Computed values

At the rev-vdW-DF2 level, the reaction CH3NH2* → CH2NH2* + H* on Rh(111) (remark: this method missed its lab check) shows a barrier height from the adsorbed reactant to the transition state of 0.75 eV and an energy of the activated complex relative to the reactant in the gas phase of -0.59 eV.
At the RPBE//rev-vdW-DF2 level, the elementary step CH3NC(CH3)NCH2* + * → CH3NC(CH3)NCH* + H* on Ru(0001) shows a barrier height from the adsorbed reactant to the transition state of 0.51 eV and an energy of the activated complex relative to the reactant in the gas phase of -1.23 eV.
At the r²SCAN+rVV10//rev-vdW-DF2 level, the elementary step SiHCl3* + * → SiCl3* + H* on Mo(111) (remark: the same calculation in rev-vdW-DF2 missed its lab check; it probably has a faster way to split; the saddle is mainly another motion than the bond's breaking; further bonds break past the saddle) shows a barrier height from the adsorbed reactant to the transition state of 0.02 eV and an energy of the activated complex relative to the reactant in the gas phase of -0.81 eV.